According to r²SCAN+rVV10, Cu3VSe4(110) (P-43m) with a NaCl(110) (Fm-3m) overlayer, coincidence cell 2 has a work of separation of 0.622 J/m², a shortest distance across of 2.21 Å and an interface dipole of -0.394 eV. According to r²SCAN, Ca(BF4)2 in I41/acd has a density of 2.33 g/cm³, an energy above competing phases of 13 meV/atom and a cohesive energy of 5.40 eV/atom.